bare TiN(100), reaction Mo(MeCp)(CO)2(NO) → O* + C8H7MoNO2* (Mo(MeCp)(CO)2(NO) = dicarbonyl(methylcyclopentadienyl)(nitrosyl)molybdenum) at a full inhibitor layer of acetylacetone (enol) (bound by Hacac → C5H7O2* + ½ H2; 3.4 per nm²), less one molecule per cell,, 1.78 nm² cell, gas at 10 Pa
functional: transition-state theory on rev-vdW-DF2//r²SCAN+rVV10
remark: not checked against measurements; from a constrained structure, not a true saddle; the rate leaves out the wait in a deeper state, so may be far too fast; the top may be a constrained point on the way into the layer; with estimated vibrations
Arrhenius activation energy of the reaction from the adsorbed state (250 °C): 0.71 eV
log10 of the rate constant of the reaction from the adsorbed state in s⁻¹ (250 °C): 4.3
log10 of the reverse rate constant in s⁻¹ (250 °C): -9.7
log10 of the reaction probability per collision (250 °C): -10.4

bare Ru(0001) surface, tricarbonyl(1,3-cyclohexadiene)ruthenium adsorbed on a full inhibitor layer of butylphosphonic acid (bound by BuPO3H2 → PC4H10O3* + ½ H2; 5.7 per nm²), less one molecule per cell,, 1.57 nm² periodic slab, gas held at 10 Pa
functional: transition-state theory on optB88-vdW//r²SCAN+rVV10
remark: not checked against measurements; the reference layer relaxed to a lower form; with estimated vibrations
log10 of the equilibrium fractional coverage by the intact molecule, ignoring reactions (250 °C): -8.3